Task: estimate the r2SCAN result for Ba2Au3Al5 in Ibam.
Answer: unscreened Drude plasma frequency ħω_p 3.73 eV, smallest eigenvalue of the unscreened plasma frequency tensor 3.30 eV, position of the lowest plasmon resonance 11.48 eV, localised surface plasmon Q factor (−ε1/ε2) for 633 nm light 0.56, solar absorptance at zero transmittance 37 % and visible transmittance T_vis at a film thickness of 10 nm 34 %

Q: What does r2SCAN give for Cu15AuZn4 in P4/mmm?
A: The N_3d(EF) of Cu in states/(eV·Cu atom) is 0.086, the N_5d(EF) of Au in states/(eV·Au atom) is 0.075 and the N_3d(EF) of Zn in states/(eV·Zn atom) is 0.006.

Q: What does r²SCAN+rVV10 give for BaSnP in P4/nmm?
A: The calculated Eg (with SOC) is 0.00 eV.

Q: What does HSE06 give for barium aluminate in Pnma?
A: The calculated energy gap is 4.4 eV.
Experiment gives BaAl2O4 (P63) a band gap of 5.8 eV (approximate).

Task: estimate the r2SCAN result for K5NpO4(O2)2 in I-4.
Answer: O–O nearest-neighbor distance 1.45 Å, distance between the nearest neptunium and oxygen atoms 1.99 Å and distance between the nearest potassium and oxygen atoms 2.52 Å

Task: estimate the r2SCAN result for Ir6Zn5Ge in Cmmm.
Answer: unscreened Drude plasma frequency ħω_p 6.87 eV, smallest eigenvalue of the unscreened plasma frequency tensor 6.63 eV, position of the lowest plasmon resonance 20.08 eV, solar absorptance at zero transmittance 38 %, visible transmittance T_vis at a film thickness of 10 nm 33 % and spectral width of the indefinite-permittivity range 0.00 eV

Q: What does r2SCAN give for Sr2Rh3PdGe4 in P-4m2?
A: The unscreened Drude plasma frequency ħω_p is 3.87 eV, the smallest eigenvalue of the unscreened plasma frequency tensor is 2.17 eV, the position of the lowest plasmon resonance is 12.66 eV, the localised surface plasmon Q factor (−ε1/ε2) for 633 nm light is 0.91, the solar absorptance at zero transmittance is 35 % and the visible transmittance T_vis at a film thickness of 10 nm is 42 %.

Q: What does r2SCAN give for BaPtZn2 in R-3m?
A: The Ba 5p electron count per atom (filled states) is 6.0, the occupied Ba 5p band centre relative to EF is -14.28 eV, the Pt 5d electron count per atom (filled states) is 9.4, the occupied Pt 5d band centre relative to EF is -3.16 eV, the Zn 3d electron count per atom (filled states) is 10 and the occupied Zn 3d band centre relative to EF is -7.47 eV.

Task: estimate the r2SCAN result for Rb2SrCeO4 in P2/m.
Answer: electron effective mass along the b axis 14 m0

Q: What does r2SCAN give for La2Ir5B2 in R-3m?
A: The interband ε2 averaged over 800–2500 nm is 45.

Q: What does r²SCAN+rVV10 give for alpha-gold monoselenide in C2/m?
A: The interband ε2 at 0.5 eV is 1.1, the interband ε2 at 0.75 eV is 0.50, the interband ε2 at 1 eV is 3.5, the interband ε2 at 1.25 eV is 12, the interband ε2 at 1.5 eV is 20 and the interband ε2 at 2 eV is 11.

Q: What does r2SCAN give for ScPd2Au in Pmmn?
A: The N_3d(EF) of Sc in states/(eV·Sc atom) is 0.55, the N_4d(EF) of Pd in states/(eV·Pd atom) is 0.15 and the N_5d(EF) of Au in states/(eV·Au atom) is 0.089.

Q: What does r2SCAN give for Ca2Au7Zn2 in C2/m?
A: The volume per atom is 20 Å^3/atom.

Task: estimate the r²SCAN+rVV10 result for ammonium heptafluoroprotactinate in P2_1/c.
Answer: energy separation ΔE to the next valence band 0.00 eV

Task: estimate the r2SCAN result for Ba2CaPt2 in Immm.
Answer: DOS(EF) 0.49 per eV per atom

Task: estimate the HSE06 result for Cs2KYBr6 in P2_1/c.
Answer: calculated energy gap 5.8 eV